Computed values

We ran RPBE on diffusion of the pair of substitutional Mn and a vacancy on Ni sites along the (110) twin boundary in MnP-type NiSi (remark: not checked against measurements) and found that its segregation energy referenced to the identical defect in bulk NiSi (negative values favor segregation) is -0.47 eV.